First-principles data

With r²SCAN, we obtain for ordered Cs₀.₇₅Rb₀.₂₅O (C2) a cell volume per atom of 25.2 Å³ per atom.